According to LDA on r²SCAN+rVV10 geometries, a free-standing (101) film of 2 cation layers cut from rutile (P42/mnm) TiO2 (bare) (remark: not checked against measurements; these methods wrongly put other TiO2 phases below rutile) has an energy relative to bulk rutile (P42/mnm) of 956.8 meV per cation.